DFT results

a collision-limit estimate on ωB97M(2)//PBE0-D3(BJ) gives the gas-phase reaction [Hf(vinyl)4]2 → 2 Hf(vinyl)4 (remark: not checked against measurements) a log10 of an upper bound on the high-pressure rate constant in s⁻¹ at 200 °C of 12.7. r2SCAN+rVV10 predicts that rocksalt-structured GaN with 12.5% of its cation sites taken by Ca and 12.5% by Zr (stress-free, one quasi-random Ga36Ca6Zr6N48 cell) has an effective coordination of N atoms of 4.1 and a mean bond distance of N to its bonded neighbours of 2.058 Å. PBE0-D3(BJ)/SMD//B3LYP-D4 gives the aqueous cleavage of the Ga-As bond of Ga(OH)2(H2O)-AsH2 (a cluster model of GaAs) by water (2 further explicit waters, in pure water, hydrolysis) (remark: this method missed its lab check; in ωB97M-V/SMD it lies below a neighboring minimum, so is no barrier from that side; includes the metal's uptake of water; the metal may hold too few waters) a relative free energy of TS2 at 25 °C (Ga-As cleavage, separated reactants taken as zero) of 31.1 kJ/mol. rev-vdW-DF2 predicts that Ni_6 on single-layer MoS2 (lowest form found, unreacted with the surface) (remark: the same calculation in r2SCAN+rVV10 missed its lab check; the program warned about an electronic state) has a binding energy per atom relative to free atoms (positive = bound) of 3.56 eV. scalar-relativistic r2SCAN gives the isolated neutral Te–Te diatomic system (lowest electronic state found) an E(HOMO) at a distance of 0.8 Å of -2.92 eV, an E(HOMO) at a distance of 0.9 Å of -2.65 eV, an E(HOMO) at a distance of 1 Å of -2.99 eV, an E(HOMO) at a distance of 1.1 Å of -3.28 eV, an E(HOMO) at a distance of 1.2 Å of -3.52 eV and an E(HOMO) at a distance of 1.3 Å of -3.72 eV. r2SCAN gives a boron-for-germanium substitution in zinc-blende Si0.5Ge0.5 (an ordered alloy, charge -1) (remark: such values missed their lab check; one k-point can split like atoms by about 0.3 eV; the frozen core may make Si's shifts 10 to 20% too large) an initial-state Si 2p core-level binding-energy shift relative to the perfect crystal, averaged over 4 atoms 2.1 Å from the defect center of -0.29 eV and an initial-state Si 2p core-level binding-energy shift relative to the perfect crystal, averaged over 4 atoms 4.6 Å from the defect center of -0.28 eV. LAK on r2SCAN geometries gives an O vacancy (charge +1; the missing O was bonded to 4 Zn; nearest metals Zn at 1.9 Å, Zn at 2.0 Å, Zn at 2.8 Å, Zn at 2.9 Å and Zn at 3.2 Å) in amorphous indium gallium zinc oxide with an atomic ratio of In:Ga:Zn = 1:3:6 (remark: not checked against measurements; a learned potential made the glass; this form is never the stable one in HSE06) an overall ESR hyperfine broadening from In, Ga and H nuclei (standard deviation σ) of 3.4 mT, a second-moment width √M_2 of the full In, Ga and H ESR hyperfine envelope omitting the nucleus with the largest share of M_2 of 2.7 mT and a participation ratio (PR) of the spin density as a fraction of a roughly 150-atom cell of 0.051. HSE06 predicts that monoclinic (P21/c) HfO2 with La on 18.8% of the cation sites and compensating vacancies on 4.69% of the O sites (stress-free, one quasi-random Hf26La6O61 cell) has a direction-averaged clamped-strain static permittivity of 18.6, a lowest principal static κ at fixed strain of 16.6, an intermediate principal static κ at fixed strain of 18.7 and a greatest principal value of the static relative permittivity tensor at zero strain change of 20.5. r2SCAN-D4//ωB97X-D3(BJ) gives the gas-phase dissociative ionization e⁻ + SnMe3(SiH3) → SnMe2(SiH3)⁺ + CH3 + 2 e⁻ (remark: not checked against measurements) a thermodynamic threshold energy at 0 K of 9.14 eV. r2SCAN-D4/SMD//B3LYP-D4 predicts that the aqueous cleavage of the Si-O bond of Si(OPO(OH)2)(OSiH3)2-OSiH3 (a cluster model of SiO2) by water (helped by H3PO4) (3 further explicit waters, etchant at 1 mol/L, associative path) (remark: this method missed its lab check) has a largest free energy barrier at 25 °C measured from the reactants or any preceding minimum of 49.6 kJ/mol and a log10 of the reaction rate per bond in 1/s from the Eyring equation at 25 °C with 1 M etchant of 4.1. LDA predicts that cation-codoped polar orthorhombic Hf0.5Zr0.5O2 containing Al (12.5% of cation sites) and Ta (12.5% of cation sites) (stress-free, one quasi-random Hf12Zr12Al4Ta4O64 cell) (remark: not checked against measurements) has an a lattice parameter of 5.193 Å, a unit-cell parameter b of 4.919 Å and a c-axis lattice constant of 4.966 Å. r2SCAN predicts that HfO2 in the polar orthorhombic Pca2_1 structure with La replacing 3.12% and Sc replacing 3.12% of the cations, charge-balanced by vacancies on 1.56% of the O sites (stress-free, one quasi-random Hf30LaScO63 cell, uniform polarization reversal through the tetragonal structure) (remark: not checked against measurements; the tetragonal structure is distorted) has a polarisation switching barrier of 63.8 meV per formula unit, an energy of the switched state relative to the initial state, with the dopant sites unchanged of 26.1 meV per formula unit and a spontaneous polarization P_s (half the switched charge along c) of 47.5 μC cm⁻². B2GP-PLYP-D3(BJ)//ωB97X-D3(BJ) predicts that gaseous IrHCl3⁺ (singlet, cation of: trichlorohydridoiridium) has a singlet–triplet electronic energy gap (E_T − E_S) of 0.73 eV. transition-state theory on r2SCAN+rVV10 predicts that the reaction MoCl5 → MoCl4* + Cl* at a full inhibitor layer of benzaldehyde (bound by benzaldehyde → C7H5O* + ½ H2; 2.0 per nm²), less one molecule per cell, on clean W(110) (1.48 nm² cell, gas at 10 Pa) (remark: not checked against measurements; with estimated vibrations) has an Arrhenius activation energy for reaction from the adsorbed state (400 °C) of 0.41 eV, a log10 of the frequency factor for reaction of the adsorbed molecule in s⁻¹ at 400 °C of 13.2, a decadic logarithm of the rate coefficient in s⁻¹ for reaction out of the adsorbed state at 400 °C of 10.1, a log10 of the rate constant of the reverse reaction in s⁻¹ at 400 °C of 9.9 and a log10 of the forward turnover frequency in s⁻¹ at 400 °C, neglecting the reverse reaction of 4.1. r2SCAN with semicore states predicts that an In atom (bonded to 6 O at 2.11 to 2.40 Å) (the higher in coupling of 2 such) in amorphous indium gallium zinc oxide with an atomic ratio of In:Ga:Zn = 5:1:3 (defect-free, quenched sample 1) (remark: such values missed their lab check, which had only other elements; a learned potential made the glass) has a ¹¹⁵In quadrupolar coupling constant C_Q of 116 MHz. ωB97M-V//ωB97X-D3(BJ) predicts that the gas-phase silylation Sc(MeCp)3 + SiH4 → Sc(MeCp)2(SiH3) + MeCpH (MeCpH: 1-methylcyclopentadiene) has an Eckart tunneling correction factor for the highest transition state at 100 °C of 2.2, an Eckart tunneling correction factor for the highest transition state at 200 °C of 1.7, an Eckart tunneling correction factor for the highest transition state at 300 °C of 1.4 and an Eckart tunneling correction factor for the highest transition state at 400 °C of 1.3.